First-principles data

PET-OMAD-S (machine-learned potential) predicts that ordered ZnS$_{0.25}$Se$_{0.25}$Te$_{0.5}$ (space group I$\bar{4}$2m, no. 121) has a VRH shear modulus G of 26.76 GPa, a Hill-averaged Young's modulus of 69.39 GPa, a second-order elastic constant C$_{11}$ of 79.69 GPa, a second-order elastic constant C$_{12}$ of 47.99 GPa, a second-order elastic constant C$_{13}$ of 43.78 GPa and a second-order elastic constant C$_{33}$ of 81.09 GPa. PET-OMat-S (machine-learned potential) gives AgCuMnSiTe$_{4}$ (space group I$\bar{4}$, no. 82) a softest optical mode frequency at q = 0 (negative if unstable) of 41.43 cm-1. r²SCAN+D3(BJ)-ATM gives YAgSe$_{2}$ (space group P$\bar{3}$m1, no. 164) a mean atomic volume of 23.8 Å3/atom. PET-OMat-S (machine-learned potential) gives In$_{4}$GeS$_{3}$ (space group I4/mmm, no. 139) (ε_[100] = +1%, uniaxial) (remark: without LO-TO splitting) an ω$_{max}$(Γ) of 199 cm-1. PBEsol predicts that Mg4SrEr (space group I-4m2) has a D(E) averaged from about 0.4 eV below to about 0.4 eV above E$_{F}$ of 1.540 states/eV per atom, a near-E$_{F}$ spin polarization of -51.43 %, a maximum site-projected spin moment of 2.400 Bohr magnetons and a ΔH$_{mix}$ relative to Mg$_{2}$Sr (Fd$\bar{3}$m) and Mg$_{2}$Er (Fd$\bar{3}$m) of 17.50 meV per atom. PET-MAD-S 1.6 (machine-learned potential) gives In$_{7}$P$_{3}$As$_{3}$Sb (space group R3m, no. 160) an E$_{form}$ of -0.34 eV per atom. LDA (VWN) predicts that Ta$_{4}$AlW$_{5}$ (space group P4/mmm, no. 123) has a theoretical electronic band gap of 0.00 eV. PBEsol predicts that smithsonite (zinc carbonate) ((11$\bar{2}$0) plane strained biaxially by -3%, remaining dimensions unchanged) has a strain energy E$_{s}$ of 16.68 meV per atom and a mean biaxial stress (tension positive) of -10.36 GPa.